Simulation summary

rVV10 predicts that a two-dimensional (2D) nanosheet of trigonal Cl2 Ge1 Y2 (P-3m1) (1 ML) has an energy of cleavage of 0.27 J/m^2.

r²SCAN+D3(BJ) gives a two-dimensional (2D) nanosheet of monoclinic Ga2 S1 Se1 (Cm) (N = 2 layers) an energy of cleavage of 0.27 J/m^2.

r²SCAN+D3(BJ) predicts that a two-dimensional (2D) nanosheet of monoclinic Mo1 Se4 Ta1 (Pm) (N = 3 layers) has an energy of cleavage of 0.51 J/m^2.

r²SCAN+D3(BJ) gives a two-dimensional (2D) nanosheet of trigonal Ga1 In1 Se1 Te1 (P3m1) (N = 2 layers) an energy of cleavage of 0.27 J/m^2.

rev-vdW-DF2 predicts that a two-dimensional (2D) nanosheet of brucite-type H2CoO2 (N = 3 layers) has an energy of cleavage of 0.55 J/m^2.

r²SCAN+rVV10 predicts that a sheet of ZrSe2 (P63mc) (3 layers) has an energy of cleavage of 0.29 J/m^2.

LDA predicts that a two-dimensional (2D) nanosheet of rhombohedral Al2 Mg1 Se4 (R-3m) (1 ML) has an energy of cleavage of 0.13 J/m^2.

rev-vdW-DF2 gives a two-dimensional (2D) nanosheet of rhombohedral Ag1 Bi1 P2 Se6 (R-3) (1 ML) an energy of cleavage of 0.28 J/m^2.

rVV10 gives a two-dimensional (2D) nanosheet of rhombohedral Ca1 P1 S3 (R-3) (N = 2 layers) an energy of cleavage of 0.30 J/m^2.

PET-OMAD-S+D3(BJ) (machine-learned potential) predicts that a two-dimensional (2D) nanosheet of monoclinic Hf2 Se6 Zr1 (C2/m) (1 ML) has an energy of cleavage of 0.73 J/m^2.

r²SCAN+D3(BJ) predicts that a two-dimensional (2D) nanosheet of rhombohedral scandium bromide (R-3) (1 ML) has an energy of cleavage of 0.19 J/m^2.

r²SCAN+rVV10 gives a sheet of PtSn2Nb2S10 (Cm) (2 layers) an energy of cleavage of 0.31 J/m^2.